Computed values

crystal	space group	case	method	result
monoclinic cobalt sulfide CoS	C2/m, no. 12	at 300 K	r2SCAN+rVV10	median vg (heat carriers, lowest-κ direction) 1.8 km s⁻¹; median heat-carrier lifetime in the least thermally conductive direction 31 ps
orthorhombic barium copper fluoride BaCuF5	Immm, no. 71	at 300 K	r²SCAN	median vg (heat carriers, lowest-κ direction) 1.3 km s⁻¹; median heat-carrier lifetime in the least thermally conductive direction 1.3 ps
CeNF	P4/nmm	at 600 K	r²SCAN	median vg (heat carriers, lowest-κ direction) 2.1 km s⁻¹; median heat-carrier lifetime in the least thermally conductive direction 3.0 ps
monoclinic nickel palladium gallium fluoride NiPdGaF6	C2/c, no. 15	at 300 K	r2SCAN+U	median speed of the phonons responsible for heat conduction along the easiest heat-flow direction 1.5 km s⁻¹; median lifetime of heat-carrying phonons along the direction of highest thermal conductivity 8.2 ps
O'3-MnNaO2	-	at 300 K	r2SCAN+U	median speed of the phonons responsible for heat conduction along the easiest heat-flow direction 3.8 km s⁻¹; median lifetime of heat-carrying phonons along the direction of highest thermal conductivity 4.0 ps
orthorhombic lithium silver oxide LiAg3O2	Ibam, no. 72	at 300 K	r²SCAN	median speed of the phonons responsible for heat conduction along the easiest heat-flow direction 1.6 km s⁻¹; median lifetime of heat-carrying phonons along the direction of highest thermal conductivity 3.2 ps
LaAgOSe	P4/nmm	at 300 K	r²SCAN	median vg (heat carriers, lowest-κ direction) 2.1 km s⁻¹; median heat-carrier lifetime in the least thermally conductive direction 15 ps
orthorhombic strontium magnesium tungsten nitride SrMg2WN4	Pmn21, no. 31	at 300 K	r²SCAN	median vg (heat carriers, lowest-κ direction) 2.2 km s⁻¹; median heat-carrier lifetime in the least thermally conductive direction 30 ps
trigonal RhBaSbO6	P312, no. 149	at 300 K	r²SCAN	median speed of the phonons responsible for heat conduction along the easiest heat-flow direction 1.9 km s⁻¹; median lifetime of heat-carrying phonons along the direction of highest thermal conductivity 9.0 ps
Ba2CaAl2P4	C2/m	at 600 K	r2SCAN+rVV10	median vg (heat carriers, lowest-κ direction) 2.1 km s⁻¹; median heat-carrier lifetime in the least thermally conductive direction 10 ps
orthorhombic strontium indium arsenide Sr3In2As4	Pnnm, no. 58	at 600 K	r2SCAN+rVV10	median speed of the phonons responsible for heat conduction along the easiest heat-flow direction 1.8 km s⁻¹; median lifetime of heat-carrying phonons along the direction of highest thermal conductivity 4.8 ps
tetragonal BiOCl	-	at 300 K	r2SCAN+rVV10	median vg (heat carriers, lowest-κ direction) 1.4 km s⁻¹; median heat-carrier lifetime in the least thermally conductive direction 26 ps
Ba2ScGaS5	Cmc21	at 300 K	r2SCAN+rVV10	median vg (heat carriers, lowest-κ direction) 1.7 km s⁻¹; median heat-carrier lifetime in the least thermally conductive direction 25 ps
orthorhombic cesium copper niobium selenide Cs2CuNbSe4	Fddd, no. 70	at 300 K	r2SCAN+rVV10	median speed of the phonons responsible for heat conduction along the easiest heat-flow direction 1.4 km s⁻¹; median lifetime of heat-carrying phonons along the direction of highest thermal conductivity 5.6 ps
trigonal calcium bismuth ruthenium oxide CaBiRuO6	P-31c, no. 163	at 600 K	r²SCAN	median speed of the phonons responsible for heat conduction along the easiest heat-flow direction 2.2 km s⁻¹; median lifetime of heat-carrying phonons along the direction of highest thermal conductivity 6.3 ps
monoclinic strontium zinc bismuth phosphide Sr2ZnBiP	P21/m, no. 11	at 600 K	r2SCAN+rVV10	median vg (heat carriers, lowest-κ direction) 1.2 km s⁻¹; median heat-carrier lifetime in the least thermally conductive direction 8.7 ps
La3WO6Cl3	P63/m	at 600 K	r²SCAN	median speed of the phonons responsible for heat conduction along the easiest heat-flow direction 2.0 km s⁻¹; median lifetime of heat-carrying phonons along the direction of highest thermal conductivity 2.8 ps
trigonal nickel gallium sulfide NiGa2S4	P-3m1, no. 164	at 600 K	r2SCAN+rVV10	median vg (heat carriers, lowest-κ direction) 2.3 km s⁻¹; median heat-carrier lifetime in the least thermally conductive direction 85 ps
3R-MoTe2	R3m, no. 160	at 300 K	r2SCAN+rVV10	median vg (heat carriers, lowest-κ direction) 0.88 km s⁻¹; median heat-carrier lifetime in the least thermally conductive direction 110 ps
tetragonal Ga3AgAs2Se2	P-4m2, no. 115	at 600 K	r²SCAN	median vg (heat carriers, lowest-κ direction) 1.6 km s⁻¹; median heat-carrier lifetime in the least thermally conductive direction 17 ps
triclinic copper iridium fluoride CuIrF6	P-1, no. 2	at 600 K	r²SCAN	median vg (heat carriers, lowest-κ direction) 1.2 km s⁻¹; median heat-carrier lifetime in the least thermally conductive direction 2.9 ps
rhombohedral nickel bromide NiBr2	R-3m, no. 166	at 600 K	r2SCAN+U+rVV10	median vg (heat carriers, lowest-κ direction) 1.2 km s⁻¹; median heat-carrier lifetime in the least thermally conductive direction 13 ps
pre-perovskite TiPbO3	I4/m, no. 87	at 300 K	r²SCAN	median vg (heat carriers, lowest-κ direction) 1.5 km s⁻¹; median heat-carrier lifetime in the least thermally conductive direction 14 ps
tetragonal InBa2O3Br	P4/nmm, no. 129	at 300 K	r²SCAN	median vg (heat carriers, lowest-κ direction) 1.2 km s⁻¹; median heat-carrier lifetime in the least thermally conductive direction 15 ps